Compound	Symmetry	Method	States at the Fermi level [per eV per atom]
Pt4MgSc5	P4/mmm, tetragonal	r2SCAN	0.56